Calculated properties

With rev-vdW-DF2, we obtain for the surface reaction O$_{3}$(ads) → O$_{2}$(ads) + O(ads) on Ru(0001) precovered with 1.3 ethylcyclopentadienyl groups per nm² (lateral cell area: 1.59 nm²) (remark: this method missed its lab check on clean surfaces' barriers; an adsorbed state may be short-lived; only a state on top of the layer, and a chemisorbed one may have been missed; no saddle, as the path falls straight to the products; a reactant or product has no intact minimum; further bonds break past the saddle) a maximum of the proposed path's energy profile (separately adsorbed products set to zero) of 0.97 eV.